{"compound": "RuCuAl4", "space_group": "I422", "method": "SevenNet-l3i5 (machine-learned potential)", "remark": "without LO-TO splitting", "maximum zone-center phonon frequency (no LO-TO splitting) [cm-1]": 354}
{"compound": "Cs2HF", "space_group": "P4/mmm", "method": "DFT-LDA", "theoretical electronic band gap [eV]": 1.96}